Relaxed structures from a DFT study of these cases:
- the reaction Mg* + NMe3(g) → Mg(NMe3)* at a top Mg atom (originally bonded to 5 F) on MgF2(110)
- the reaction Mg(NMe3)* + 2 F* → Mg vacancy + MgF2(NMe3)(g) at a top Mg atom (originally bonded to 5 F) on MgF2(110)
- the reaction Mg* + 2 F* → Mg vacancy + MgF2(g) at a top Mg atom (originally bonded to 5 F) on MgF2(110)
- the reaction Mg* + 2 F* + NMe3(g) → Mg vacancy + MgF2(NMe3)(g) at a top Mg atom (originally bonded to 5 F) on MgF2(110)
- the vacancy left by removing a top Mg atom (originally bonded to 5 F) and 2 F on MgF2(110)
- the etch reaction MgF2(s) + NMe3(g) → MgF2(NMe3)(g) of bulk MgF2 (P42/mnm)
- a top Mg atom (originally bonded to 5 F) carrying 1 NMe3 on MgF2(110)

They can include metastable forms and reference structures, such as a clean host or a free molecule. Learned potentials proposed many of the starting structures, and made any amorphous part.

A slab (C3F96H9Mg48N), relaxed in r2SCAN+rVV10 with the first 40 atoms held:
157
Lattice="13.0206 0 0 6.5103 12.1487 0 0 0 30" pbc="T T F"
F 0.002 -0.001 6
F 6.512 -0.001 6
F 6.512 3.036 6
F 13.023 3.036 6
F 6.512 6.074 6
F 13.022 6.073 6
F 6.512 9.111 6
F 13.022 9.111 6
Mg 6.51 1.518 7.135
Mg 13.02 1.518 7.135
Mg 6.51 4.555 7.135
Mg 13.02 4.555 7.135
Mg 6.51 7.592 7.135
Mg 13.02 7.592 7.135
Mg 6.51 10.629 7.135
Mg 13.02 10.629 7.135
F 2.028 1.517 7.167
F 4.482 1.518 7.162
F 8.538 1.517 7.167
F 10.992 1.518 7.162
F 4.481 4.555 7.162
F 8.538 4.554 7.167
F 10.992 4.554 7.162
F 15.048 4.555 7.167
F 4.481 7.592 7.163
F 8.538 7.591 7.167
F 10.992 7.591 7.162
F 15.048 7.592 7.167
F 8.538 10.629 7.167
F 10.992 10.629 7.162
F 15.048 10.629 7.167
F 17.503 10.629 7.162
Mg 3.255 -0.001 7.346
Mg 9.765 -0.001 7.346
Mg 3.255 3.036 7.346
Mg 9.765 3.036 7.346
Mg 3.255 6.074 7.346
Mg 9.765 6.073 7.346
Mg 9.765 9.11 7.346
Mg 16.275 9.111 7.346
F 0.001 -0.001 8.547
F 6.511 -0.001 8.549
F 6.511 3.036 8.548
F 13.022 3.037 8.546
F 6.511 6.074 8.549
F 13.021 6.073 8.547
F 6.514 9.111 8.55
F 13.023 9.111 8.55
F 3.248 0.022 9.265
F 3.246 3.036 9.283
F 9.757 3.036 9.256
F 3.248 6.051 9.265
F 9.758 6.077 9.256
F 9.759 9.113 9.255
F 16.269 9.108 9.255
F 16.269 12.144 9.256
F 5.21 1.517 10.535
F 7.805 1.515 10.538
Mg 9.761 1.515 10.526
F 11.716 1.514 10.513
Mg 6.502 3.037 10.524
Mg 13.014 3.037 10.519
F 5.21 4.556 10.535
F 7.805 4.558 10.538
Mg 9.761 4.558 10.526
F 11.716 4.559 10.513
Mg 6.503 6.075 10.527
Mg 13.016 6.076 10.523
F 5.211 7.597 10.521
F 7.807 7.593 10.54
Mg 9.763 7.598 10.526
F 11.719 7.598 10.52
F 14.316 7.592 10.538
Mg 16.275 7.584 10.516
Mg 6.509 9.111 10.534
Mg 13.019 9.111 10.534
F 7.806 10.629 10.538
Mg 9.764 10.638 10.516
F 11.721 10.625 10.521
F 14.317 10.629 10.54
Mg 16.274 10.624 10.526
F 18.229 10.624 10.519
Mg 13.013 12.146 10.527
Mg 19.526 12.145 10.523
F 1.291 1.518 10.558
Mg 3.252 1.542 10.594
Mg 3.252 4.531 10.593
F 14.311 4.555 10.559
F 9.771 3.036 11.795
F 3.273 6.094 11.803
F 9.777 6.081 11.798
F 9.768 9.117 11.801
F 16.278 9.105 11.802
F 9.783 12.127 11.802
F 16.288 12.14 11.798
F 3.273 3.036 11.912
F 6.496 3.036 12.498
F 12.954 3.037 12.492
F 6.492 6.088 12.513
F 12.973 6.093 12.506
F 6.497 9.111 12.524
F 13.008 9.111 12.524
F 13.003 12.133 12.513
F 19.483 12.128 12.506
Mg 3.25 0.006 13.703
Mg 9.737 3.036 13.702
Mg 3.251 6.066 13.703
Mg 9.766 6.082 13.705
Mg 9.756 9.118 13.71
Mg 16.266 9.103 13.711
Mg 16.276 12.14 13.705
F 1.986 1.48 13.811
F 8.533 1.496 13.848
F 8.533 4.576 13.847
F 15.007 4.592 13.813
Mg 6.507 1.511 13.89
F 10.976 1.522 13.913
Mg 13.001 1.512 13.868
Mg 6.507 4.562 13.89
F 10.976 4.55 13.913
Mg 13 4.561 13.868
F 4.474 7.592 13.928
Mg 6.502 7.592 13.939
F 8.532 7.596 13.895
F 10.985 7.601 13.92
Mg 13.013 7.591 13.935
F 15.039 7.587 13.903
Mg 6.502 10.63 13.935
F 8.528 10.634 13.903
F 10.984 10.629 13.928
Mg 13.013 10.63 13.939
F 15.042 10.625 13.895
F 17.495 10.62 13.921
F 4.487 1.492 13.95
Mg 3.218 3.036 13.989
F 4.486 4.58 13.951
F 6.653 3.036 15.016
F 13.025 3.037 15.025
F 6.522 0.012 15.071
F 13.009 0.021 15.059
F 6.523 6.06 15.07
F 13.009 6.052 15.06
F 6.515 9.112 15.079
F 13.026 9.109 15.079
N 3.116 3.033 16.254
H 2.926 0.94 16.429
H 1.379 1.825 16.363
H 14.416 4.265 16.362
H 2.956 5.127 16.434
H 5.009 2.139 16.549
H 5.02 3.902 16.552
C 2.395 1.843 16.745
C 2.411 4.232 16.746
C 4.46 3.024 16.864
H 2.372 1.84 17.842
H 2.385 4.233 17.843
H 4.37 3.022 17.958

A molecule (C3F2H9MgN), relaxed in r2SCAN+rVV10:
16
C3F2H9MgN
Mg -1.76 0.911 0.693
F -3.151 0.094 -0.032
F -1.075 2.166 1.744
N 0.006 -0.041 -0.029
C -0.279 -1.166 -0.932
C 0.762 -0.504 1.147
C 0.789 0.993 -0.728
H -0.873 -1.913 -0.407
H 0.651 -1.624 -1.29
H -0.861 -0.812 -1.782
H 0.92 0.336 1.823
H 0.194 -1.279 1.664
H 1.73 -0.924 0.849
H 1.757 0.594 -1.056
H 0.95 1.834 -0.056
H 0.241 1.334 -1.608
